Simulation summary

With optB88-vdW//r2SCAN+rVV10, we obtain for the reaction C3H9OSi* + H* → C3H10OSi at a full inhibitor layer of (dimethylamino)trimethylsilane (bound by SiMe3(NMe2) + H* → SiC3H9* + C2H7N; 3.1 per nm²) on (-111) facet of monoclinic HfO2 bearing 2.3 terminal and 2.3 bridging hydroxyl (OH) groups per square nanometer (1.31 nm² surface unit cell) (remark: r2SCAN+rVV10 missed its lab check on layers' densities and losses) a reaction energy (to the adsorbed products) of 0.59 eV, a reaction energy (to the separated products) of 1.95 eV and a desorption energy of the gaseous product of 1.35 eV.
With optB88-vdW//r2SCAN+rVV10, we obtain for the reaction [C4H9S]* + WOCl4 → Cl* + [C4H9S]WOCl3* at a full inhibitor layer of butanethiol (bound by BuSH → C4H9S* + ½ H2; 5.6 per nm²), less one molecule per cell, on clean TiN (100) facet (1.78 nm² surface unit cell) (remark: not checked against measurements; other bonds change too; the reference layer relaxed to a lower form) a reaction energy (from the separated reactants to the adsorbed products) of -1.52 eV and a reaction energy (from the separated reactants to the separated products) of 0.62 eV.
With optB88-vdW//r2SCAN+rVV10, we obtain for the reaction C2H5O* → C2H4O + H* at a full inhibitor layer of ethanol (bound by EtOH + OH* → C2H5O* + H2O; 5.7 per nm²) on OH-terminated wz-CoO(0001), 5.7 bridge-bonded OH per nm², a model for cobalt's native oxide (1.40 nm² surface unit cell) (remark: r2SCAN+rVV10 missed its lab check on layers' densities and losses; this method nearly closes the oxide's gap) a reaction energy (to the adsorbed products) of 1.02 eV, a reaction energy (to the separated products) of 1.86 eV and a desorption energy of the gaseous product of 0.84 eV.
Calculations on the reaction Ru(dmpd)* + H2 → RuH(dmpd)* + H* (with that H on an atom that held the fragment) on amorphous Ta2O5 with 4.7 OH per nm², carrying the product of O-H* + Ru(dmpd)2 → O-Ru(dmpd)* + Hdmpd (1.27 nm² cell) with r2SCAN+rVV10 (remark: not checked against measurements; one patch of a glass that a learned potential made; the precursor's own reaction is doubtful; the slab has a lower form) yield a reaction energy (from the separated reactants to the adsorbed products) of 0.64 eV.
Calculations on the reaction Cl* + Hf(NEtMe)4 → NEtMe* + HfCl(NEtMe)3 (Hf(NEtMe)4 = tetrakis(ethylmethylamido)hafnium) on α-cristobalite SiO2(101) with 4.9 Cl per nm² (1.63 nm² cell) with HSE06-D3(BJ)//r2SCAN+rVV10 (remark: not checked against measurements) yield a reaction energy (from the separated reactants to the separated products) of -1.08 eV and a reaction energy (from the separated reactants to the separated products, with the surface annealed) of -1.17 eV.
Calculations on the reaction O-H* + Ru(tmm)(CO)3 → O-Ru(CO)3(tmm·H)* (Ru(tmm)(CO)3 = tricarbonyl(trimethylenemethane)ruthenium) at a full inhibitor layer of butylphosphonic acid (bound by BuPO3H2 + OH* → PC4H10O3* + H2O; 3.4 per nm²), less one molecule per cell, on amorphous MoO3 with 4.1 OH per nm² (a model of molybdenum's native oxide) (1.46 nm² cell) with r2SCAN+rVV10 (remark: not checked against measurements; one patch of a glass that a learned potential made; the reference layer relaxed to a lower form) yield a reaction energy (from the separated reactants to the adsorbed products) of 0.76 eV.
With ωB97M-V//r2SCAN+rVV10, we obtain for the reaction MoO2(acac)* + H2 → MoHO2* + Hacac on amorphous TiO2 carrying chemisorbed O-MoO2(acac)* (from MoO2(acac)2 + O-H*, Hacac eliminated), 4.1 OH per nm² (1.46 nm² surface unit cell) (remark: not checked against measurements; one patch of a glass that a learned potential made; the precursor's own reaction is doubtful) a reaction energy (from the separated reactants to the adsorbed products) of 0.50 eV, a reaction energy (from the separated reactants to the separated products) of 1.86 eV and a desorption energy of the gaseous product of 1.36 eV.
With r2SCAN+rVV10, we obtain for the reaction Ru(C6H6)(chd) → C12H13Ru* + H* (by C-H scission; Ru(C6H6)(chd) = (benzene)(1,3-cyclohexadiene)ruthenium) at a full inhibitor layer of aniline (bound by aniline → C6H6N* + ½ H2; 5.4 per nm²), less one molecule per cell, on bare Cu(111) slab (1.48 nm² surface unit cell) (remark: not checked against measurements; a surface atom is drawn up, over an unknown barrier) a reaction energy (from the separated reactants to the adsorbed products) of 2.61 eV.
Calculations on the reaction SiMe3(NMe2) → C5H14NSi* + H* (by C-H scission; SiMe3(NMe2) = (dimethylamino)trimethylsilane) on bare Ta(110) slab (1.23 nm² surface unit cell) with RPBE//r2SCAN+rVV10 (remark: not checked against measurements) yield a reaction energy (from the separated reactants to the adsorbed products, with the surface annealed) of -0.71 eV.
Calculations on the reaction [C6H5N]H* + SiH3(NiPr2) → [C6H5N]SiH3* + HNiPr2 (SiH3(NiPr2) = (diisopropylamino)silane) at a full inhibitor layer of aniline (bound by aniline → C6H6N* + ½ H2; 2.7 per nm²) on bare W(110) slab (1.48 nm² surface unit cell) with rev-vdW-DF2//r2SCAN+rVV10 (remark: not checked against measurements; other bonds change too) yield a reaction energy (from the separated reactants to the adsorbed products) of -1.71 eV and a reaction energy (from the separated reactants to the separated products) of -1.37 eV.
Calculations on the reaction Ru(acac)2* + H2 → RuH(acac)* + Hacac on amorphous WO3 with 4.1 OH per nm² (a model of tungsten's native oxide), carrying the product of O-H* + Ru(acac)3 → O-Ru(acac)2* + Hacac (1.46 nm² cell) with r2SCAN+rVV10 (remark: not checked against measurements; one patch of a glass that a learned potential made; the precursor's own reaction is doubtful) yield a reaction energy (from the separated reactants to the adsorbed products) of 0.68 eV, a reaction energy (from the separated reactants to the separated products) of 1.37 eV and a desorption energy of the gaseous product of 0.69 eV.
Calculations on the reaction [C8H17O3P]H* + MoO2Cl2 → [C8H17O3P]MoO2Cl* + HCl at a full inhibitor layer of octylphosphonic acid (bound by OctPO3H2 → OctPO3H2*; 4.5 per nm²) on amorphous Al2O3 with 7.2 OH per 100 Å² of surface (1.11 nm² surface unit cell) with HSE06-D3(BJ)//r2SCAN+rVV10 (remark: not checked against measurements; a chelated product may be lower; one patch of a glass that a learned potential made; the reference layer relaxed to a lower form; the slab has a lower form) yield a reaction energy (from the separated reactants to the separated products) of 1.09 eV.